[r2SCAN meta-GGA] BaSn2Te3 (P-3m1): hole mass (harmonic mean over directions) = 0.201 m_e
[PBEsol+DMFT] FePd5V2 (I4/mmm): largest lasting moment of a d shell in the paramagnet = 2.791 μB, largest instantaneous moment of a d shell = 2.904 μB
[DFT-LDA] AgB2CuS2Se2 (C2), +0.8% biaxial strain in the (010) plane: energy relative to the unstrained cell = 0.797 meV/atom, mean in-plane stress, positive in tension = 1.001 GPa
[DFT (PBEsol)] CaMg3Rh4N4 (I4/mmm): calculated band gap = 0.00 eV
[DFT (PBEsol)] Cd2CoNi (P4/mmm): density of states within about 0.2 eV of the Fermi level = 0.814 states/eV per atom, mean Fermi velocity = 2.486 10⁵ m/s, shear modulus (Hill average) = 54.84 GPa, Young's modulus (Hill average) = 145.9 GPa, elastic constant C11 = 248.5 GPa, elastic constant C12 = 52.55 GPa
[OFR2] FeSi2 (I4/mcm) (remark: not the ground state): density of states within about 0.2 eV of the Fermi level = 0.362 states/eV per atom, spin polarisation near the Fermi level = -19.95 %, largest spin moment on one atom = 1.094 μB
[DFT-LDA] Tl2PtCl6 (Fm-3m): calculated smallest direct gap = 1.481 eV
[r2SCAN+D3(BJ)] TaWMo2S8 (P3m1), on the lattice of TaWV2S8 (remark: without LO-TO splitting): top optical phonon = 465 cm⁻¹
[TM] ordered Rb2S0.5Se0.5 (P4/mmm): volume = 40.3 Å³ per atom
[optPBE-vdW] ordered In0.4Sc0.6N (R3m): energy of formation = -1.05 eV per atom
[HSE06 hybrid DFT] In5AlP4As2 (P3m1): lowest optical phonon at the zone centre (negative if imaginary) = 33.99 cm⁻¹
[DFT (PBEsol)] LiTiRhPb (F-43m): energy of formation = -0.44 eV per atom
[PET-OMat-S+D3(BJ) (machine-learned potential)] CaZnAsI (R-3m) (remark: without LO-TO splitting): top optical phonon = 253 cm⁻¹
[HSE06 hybrid DFT] Ba2SSe (R-3m): volume = 34.6 Å³ per atom
[r2SCAN+rVV10] zinc metagermanate (R32), on the lattice of ZnSnO3: calculated smallest direct gap = 1.634 eV
[DFT (PBEsol)] SrLaSi4 (I-4m2): density of states within about 0.2 eV of the Fermi level = 0.372 states/eV per atom, Drude plasma energy (mean over directions) = 4.107 eV, Drude plasma energy (in the basal plane) = 4.518 eV, Drude plasma energy (along c) = 3.126 eV, resistivity times mean free path, ρλ (mean over directions) = 18.32 10⁻¹⁶ Ω m², resistivity times mean free path, ρλ (in the basal plane) = 16.27 10⁻¹⁶ Ω m²